First-principles data

crystal & case & functional & remark & spin-up minus spin-down s-electron count in the atomic PAW sphere [electrons] & p spin population ρp inside the atom's PAW sphere [electrons] & nd↑ − nd↓ in the atom's PAW sphere [electrons] \\
\hline
amorphous InGaZnO4 (a-InGaZnO4) & Zn atom (neighbours O at 1.93, 1.97, 2.13 and 2.26 Å; nearest metal Ga at 2.73 Å; 1.88 Å from the defect) at an O vacancy (charge +1; the missing O was bonded to 1 In, 1 Ga and 1 Zn; nearest metals Zn at 1.9 Å, Ga at 2.0 Å, In at 2.6 Å, Ga at 2.6 Å and In at 2.9 Å) & r²SCAN & a learned potential made the glass; it may ionize in a larger cell; this form is never the stable one in HSE06 & 0.017 & 0.026 & 0.016 \\